compound	symmetry	case	theory	remark	result
Pd₅GeSi₄	P4/mmm	-	TM	doubtful	DOS near E_F (about ±0.2 eV) 0.360 states/eV per atom
HfTiCo₂W₂	Imm2	-	PBEsol	-	softest optical mode frequency at q = 0 (negative if unstable) 62.49 cm-1
In₅PAs₄	I-4m2	-	SOGGA11	-	mean atomic volume 28 A^3/atom
Ti2NiAl8	P4/mmm	on the lattice of Zr2NiAl8	optPBE-vdW	-	calculated energy band gap 0.0 eV
Li₄OCl₂	I4/mmm	-	r2SCAN	doubtful	hole effective mass (harmonic mean over directions) 2.009 m0
cubic antiperovskite Na₃TeH	-	-	r2SCAN	-	static relative permittivity 11
MnNi₅	Cmmm	shear strain of +3.38% between the [100] and [010] directions	PBEsol	-	softest optical mode frequency at q = 0 (negative if unstable) 191.0 cm-1
LaRh₂B₂O	I4/mmm	shear strain of +4.5% between the [110] and [001] directions	PET-MAD-S 1.6 (machine-learned potential)	-	softest optical mode frequency at q = 0 (negative if unstable) 99.85 cm-1
Zr₂MnVPt₄	Cmmm	-	r²SCAN+rVV10	-	mean atomic volume 16 A^3/atom
KLi₂As	R-3m	-	PET-OMAD-S+D3(BJ) (machine-learned potential)	-	bulk elastic modulus 23 GPa
GaBNAs	P-6m2	+1% biaxial strain parallel to (0001), zero out-of-plane strain	evGW@r²SCAN	-	calculated energy band gap 0.4 eV
KTaN₂	I-42d	-	PET-MAD-S 1.6 (machine-learned potential)	-	mean atomic volume 18 A^3/atom
Ga₂AsP	Cm	-	HSE12	doubtful: it includes the strain energy of another functional's geometry	GaAs–GaP mixing energy (P63mc endmembers as reference) 8.117 meV/atom
Zr3Si3N8	R-3m	-	PBEsol	-	static relative permittivity 32
InGaAlN₃	Pmm2	-	PBEsol	doubtful	static relative permittivity 11
TiNb₂Mo₃	Cmm2	biaxially strained by +2.4% in the (100) plane	r2SCAN	-	softest optical mode frequency at q = 0 (negative if unstable) 62.22 cm-1
Ca₂HfVSb₄	P2/m	-	PBEsol	-	total magnetic moment per atom 0.2 Bohr magnetons per atom
VFeCoAl	F-43m	-	SevenNet-l3i5 (machine-learned potential)	-	mean atomic volume 12 A^3/atom
Hf₂Ir₆C	Fm-3m	-	PBEsol	-	DOS near E_F (about ±0.2 eV) 0.407 states/eV per atom; isotropic shear modulus μ (Hill approximation) 158.8 GPa; aggregate Young's modulus Y (VRH) 407.0 GPa; C11 495.8 GPa; C12 217.8 GPa; C44 173.6 GPa
In4AuSb5	R3m	-	rev-vdW-DF2	-	mean atomic volume 35 A^3/atom
CdMg₄S₂Se₃	R3m	-	LDA	-	E_f -1.2 eV atom⁻¹
Y₄AsSbBi₂	P2/m	fixed Sc₄AsSbBi₂ cell	rev-vdW-DF2	-	DOS near E_F (about ±0.2 eV) 0.158 states/eV per atom
CuBSSe	I2₁2₁2₁	-	PBEsol	-	calculated lowest direct band-gap energy E_dir 1.500 eV
H₄GeNCl₃	R3	at 0.5 GPa	evGW@r²SCAN	-	calculated energy band gap 5.0 eV
HfVI₆	C2/m	biaxially strained by -0.75% in the (0001) plane	HSEsol	-	largest local spin magnetic moment μ_spin 2.697 μB
CaYB₄	P6/mmm	fixed CaScB₄ cell	BEEF-vdW	-	calculated energy band gap 0.0 eV
GeSb₂S₂Te₂	R3m	-	M06-SX	-	calculated lowest direct band-gap energy E_dir 0.221 eV
Ga₂AlInAs₃Sb	Cm	biaxially strained by -1% in the (100) plane	r2SCAN	-	longest Al bond length in the first coordination shell 2.628 angstrom; ε_⊥ (normal to the (100) plane) 0.497 %
VNi₂Si₂	I4/mmm	-	rev-vdW-DF2+SOC	-	total magnetic moment per atom 0.2 Bohr magnetons per atom
Ag₅Cu	P4/mmm	-	HSE06	without LO-TO splitting	highest optical phonon frequency at Γ 173 cm-1
CsBeBrCl2	Cc	-	r2SCAN	-	E_f -1.9 eV atom⁻¹
Ti₃Au₂	I4/mmm	-	HSE06	-	calculated energy band gap 0.0 eV